At the r²SCAN+rVV10 level, the reaction Ru(tmm)(CO)3 → Ru(tmm)(CO)2* + CO* (Ru(tmm)(CO)3 = tricarbonyl(trimethylenemethane)ruthenium) at a full inhibitor layer of butylsilane (bound by SiH3(nBu) → SiC4H11* + ½ H2; 5.6 per nm²) on clean TiN(100) (1.78 nm² supercell) (remark: not checked against measurements; from a constrained structure, not a true saddle) shows a transition-state level, with the zero of energy at the separated reactants of 5.24 eV and a TS energy on the inhibited surface relative to that on the uninhibited surface, each at its best site of 6.01 eV.

According to optB88-vdW//r²SCAN+rVV10, the reaction [C6H6N]* + Si2Cl6 → Cl* + [C6H6N]Si(SiCl3)Cl2 at a full inhibitor layer of aniline (bound by aniline → C6H6N* + ½ H2; 5.4 per nm²) on bare Cu(111) surface (1.48 nm² supercell) (remark: not checked against measurements; a surface atom is drawn up, over an unknown barrier) has a ΔE$_{rxn}$ (separated reactants → adsorbed products) of -0.57 eV and a ΔE$_{rxn}$ (separated reactants → separated products) of 0.52 eV.

At the transition-state theory on optB88-vdW//r²SCAN+rVV10 level, the reaction O-[C3H9Si]* + HfI4 → O-HfI3* + [C3H9Si]I at a full inhibitor layer of (dimethylamino)trimethylsilane (bound by SiMe3(NMe2) + H* → SiC3H9* + C2H7N; 2.5 per nm²), less one molecule per cell, on a-HfO$_{2}$ (6.7 OH/nm²) (1.19 nm² surface unit cell, gas-phase pressure of 10 Pa) (remark: not checked against measurements; one patch of a glass that a learned potential made; with estimated vibrations) shows a common logarithm of the net per-site reaction rate in s⁻¹ at 150 °C, competition from other reactions ignored of -2.6, a common logarithm of the net per-site reaction rate in s⁻¹ at 250 °C, competition from other reactions ignored of -1.7 and a common logarithm of the net per-site reaction rate in s⁻¹ at 350 °C, competition from other reactions ignored of -1.7.

At the transition-state theory on optB88-vdW//r²SCAN+rVV10 level, the reaction Ru(tmm)(CO)3 → Ru(tmm)(CO)2* + CO (Ru(tmm)(CO)3 = tricarbonyl(trimethylenemethane)ruthenium) at a full inhibitor layer of (dimethylamino)trimethylsilane (bound by SiMe3(NMe2) + H* → SiC3H9* + C2H7N; 3.4 per nm²) on Si(100)-(2×1), with one OH and one H on each dimer, and every OH on the same side of the row (1.18 nm² cell, gas at 10 Pa) (remark: not checked against measurements; a surface atom is drawn up, over an unknown barrier; from a constrained structure, not a true saddle; its electronic state is in doubt; other bonds change too; with estimated vibrations) shows a k$_{B}$ T² d ln k/dT for the reaction from the adsorbed state at 250 °C of 5.22 eV, a log10 of the forward rate constant from the adsorbed state (s⁻¹) at 250 °C of -37.1 and a log10 of the reactive sticking coefficient at 250 °C of -50.4.

According to r²SCAN+rVV10, tris(acetylacetonato)ruthenium adsorbed on a full inhibitor layer of aniline (bound by aniline → C6H6N* + ½ H2; 1.9 per nm²) on bare Ru(0001) surface (1.57 nm² supercell) (remark: it binds more strongly between the inhibitors) has a minimum H(molecule)–Ru(surface) distance of 2.47 Å, a z-position of the precursor Ru relative to the top heavy atom of the undisturbed layer of 3.7 Å and a Bader charge of the adsorbate of -0.10 e.

At the rev-vdW-DF2//r²SCAN+rVV10 level, the reaction MoF6 → MoF5* + F* on hexagonal La$_{2}$O$_{3}$(0001) surface with a hydroxyl density of 10.0 OH/nm² (1.20 nm² supercell) (remark: r2SCAN+rVV10 missed its lab check on barriers; includes a surface proton's move; other bonds change too; the slab has a lower form; the surface has many forms, and lower ones may exist) shows an activation barrier from the adsorbed state of 0.78 eV.

At the HSE06-D3(BJ)//r²SCAN+rVV10 level, the reaction Cl* + RuO4 → RuO4Cl* (bound by one of its O in the place of that Cl) on β-Si3N4(0001) with 6.0 Cl and 6.0 NH per nm² (1.50 nm² cell) (remark: r2SCAN+rVV10 missed its lab check on barriers; a lower path may exist) shows an activation barrier from the adsorbed state of 1.97 eV and a transition-state level, with the zero of energy at the separated reactants of 1.64 eV.

According to r²SCAN+rVV10, the reaction O-[C10H23Si]* + Hf(NMe2)4 → O-Hf(NMe2)3* + [C10H23Si]NMe2 (Hf(NMe2)4 = tetrakis(dimethylamido)hafnium) at a full inhibitor layer of (dimethylamino)dimethyl(octyl)silane (bound by SiMe2(nOct)(NMe2) + H* → SiC10H23* + C2H7N; 2.8 per nm²), less one molecule per cell, on a-SiO$_{2}$ (4.1 OH/nm²) (1.45 nm² supercell) (remark: an unconfirmed saddle; one patch of a glass that a learned potential made; the reference layer relaxed to a lower form; the slab has a lower form) has a reacting Si-N distance at the transition state of 2.51 Å, a reacting Hf-O distance at the transition state of 3.77 Å, a reacting Si-O distance at the transition state of 1.77 Å and a reacting Hf-N distance at the transition state of 2.20 Å.

According to r²SCAN+rVV10, the reaction C9H13O3Si* + H2O → SiPh(OMe)3 + OH* at a full inhibitor layer of trimethoxy(phenyl)silane (bound by SiPh(OMe)3 → SiC9H13O3* + ½ H2; 1.3 per nm²) on bare W(110) surface (1.48 nm² supercell) (remark: crowded by its periodic images; some of the layer's molecules broke further as it was packed) has a lower limit of the transition-state imaginary frequency of 484 cm⁻¹ and a ZPE correction to E$_{TS}$ (reference: separated reactants) of -0.02 eV.

At the transition-state theory on HSE06-D3(BJ)//r²SCAN+rVV10 level, MoO2Cl2 adsorbed on a full inhibitor layer of acetylacetone (enol) (bound by Hacac + OH* → C5H7O2* + H2O; 2.8 per nm²) on wz-CoO(0001) with 5.7 bridging OH nm⁻², as a model of the native oxide on cobalt (1.40 nm² surface unit cell, gas-phase pressure of 10 Pa) (remark: not checked against measurements; with estimated vibrations) shows a log10 of the equilibrium fractional coverage by the intact molecule at 400 °C, ignoring reactions of 0.0.

At the transition-state theory on optB88-vdW//r²SCAN+rVV10 level, the reaction O-H* + Hf(NMe2)4 → O-Hf(NMe2)3* + HNMe2 (Hf(NMe2)4 = tetrakis(dimethylamido)hafnium) at a full inhibitor layer of pyridine (bound by pyridine → pyridine*; 1.9 per nm²) on disordered RuO$_{2}$ on Ru(0001) with an OH density of 3.8 nm⁻² (ruthenium native-oxide model) (1.57 nm² surface unit cell, gas-phase pressure of 10 Pa) (remark: not checked against measurements; its electronic state is in doubt; one patch of a glass that a learned potential made; the reference layer relaxed to a lower form; with estimated vibrations) shows a common logarithm of the net per-site reaction rate in s⁻¹ at 150 °C, competition from other reactions ignored of 4.1, a common logarithm of the net per-site reaction rate in s⁻¹ at 250 °C, competition from other reactions ignored of 4.1 and a common logarithm of the net per-site reaction rate in s⁻¹ at 350 °C, competition from other reactions ignored of 4.0.

At the transition-state theory on HSE06-D3(BJ)//r²SCAN+rVV10 level, the reaction O-H* + MoO2Cl2 → O-MoO2Cl* + HCl at a full inhibitor layer of pyridine (bound by pyridine → C5H4N* + H*; 2.0 per nm²), less one molecule per cell, on OH-terminated a-MoO$_{3}$ (4.1 OH/nm²) as a model for molybdenum native oxide (1.46 nm² surface unit cell, gas-phase pressure of 10 Pa) (remark: not checked against measurements; a lower path may exist; a structure isn't fully relaxed; from a constrained structure, not a true saddle; one patch of a glass that a learned potential made; the constraint may raise the top; with estimated vibrations) shows a log10(k_−1/s⁻¹) for the reverse step at 400 °C of 4.0.